Y2MnN3 (Immm) | r2SCAN | n(Y 4d) per atom summed over filled states: 1.5 | VBM-referenced center of mass of the occupied Y 4d partial DOS: -2.63 eV | n(Mn 3d) per atom summed over filled states: 5.2 | VBM-referenced center of mass of the occupied Mn 3d partial DOS: -3.24 eV | n(N 2p) per atom summed over filled states: 4.2 | VBM-referenced center of mass of the occupied N 2p partial DOS: -2.62 eV
RbCr3O8 (C2/m) | r²SCAN+U shifted to the HSE06 gap | n(589 nm) at 15° from c: 2.14 | principal refractive index at 589 nm (23° from a): 2.20 | RI at 589 nm (vibration direction 9° from b): 2.23
P2N6H10S (P21/c) | r²SCAN+rVV10 | conduction-band effective mass: 0.48 m_0
Bi5O7F (P-1) | r²SCAN+rVV10 | n(Bi 6s) per atom summed over filled states: 1.7 | VBM-referenced center of mass of the occupied Bi 6s partial DOS: -8.17 eV | n(Bi 6p) per atom summed over filled states: 1.4 | VBM-referenced center of mass of the occupied Bi 6p partial DOS: -3.35 eV | n(O 2p) per atom summed over filled states: 5.0 | VBM-referenced center of mass of the occupied O 2p partial DOS: -2.36 eV